Simulation summary

Crystal; Space group; Method; Remark; Result
KNa2B3O6; C2/c; r²SCAN, of the electrons alone, at long wavelengths; -; "RI 1.535; birefringence δ 0.110"
SrPb(CO3)2; Pm; r2SCAN meta-GGA; -; formation enthalpy -1.96 eV atom⁻¹
PbSnS2; Pmc2_1; r2SCAN meta-GGA; without LO-TO splitting; highest phonon wavenumber at q = 0 (without LO–TO splitting) 293 1/cm
NaSnAs; P6_3mc; r²SCAN+rVV10; -; formation enthalpy -0.41 eV atom⁻¹
NaIn2GaF6; Fm-3m; a fit to the RPA's screening (on r²SCAN's bands); -; screening parameter 1.29 Å⁻¹
KBe2F5; P321; r²SCAN, of the electrons alone, at long wavelengths; -; "birefringence δ 0.010; RI 1.359"
Cd2P2Se6 (cadmium phosphorus triselenide); R-3; r²SCAN+rVV10; -; "energy separation to the next band at the valence band maximum 0.59 eV; minimum CB to CB+1 separation ΔE_min around the CBM 0.80 eV; minimum splitting between the top two valence bands near the VBM 0.25 eV"
Rb4CaF6; R-3c; r2SCAN meta-GGA; -; total magnetic moment per atom 0.00 Bohr magnetons per atom
Cs2BiCl3F2; Cmcm; r²SCAN+rVV10; -; formation enthalpy -2.24 eV atom⁻¹
half-Heusler MgPtSb; F-43m; r2SCAN meta-GGA; -; electrical resistivity of a square nanowire 8 nm wide at 300 K (r2SCAN) 23.2 uOhm cm
Sb4O5Br2; P2_1/c; r2SCAN meta-GGA; -; "ρ_calc 5.18 g cm⁻³; decomposition energy ΔEd (compound minus competing phases) -9 meV atom⁻¹; E_coh 3.73 eV atom⁻¹"
Cu4Zn3Ge; Im-3m; r2SCAN meta-GGA; -; formation enthalpy -0.01 eV atom⁻¹
BaGa2GeS6 (BGGS); P1; r²SCAN+rVV10; -; total magnetic moment per atom 0.00 Bohr magnetons per atom
Hf4ZnC3; R-3m; GGA-PBE; -; "ρ_calc 11.68 g cm⁻³; E_coh 7.05 eV atom⁻¹; N(EF) 0.32 per eV per atom"
Na2PtSe2; Cmc21; HSE06 hybrid DFT; -; total magnetic moment per atom 0.00 Bohr magnetons per atom
VCuBe4; P-3m1; DFT-LDA; -; "ρ_calc 4.71 g cm⁻³; N(EF) 0.54 per eV per atom"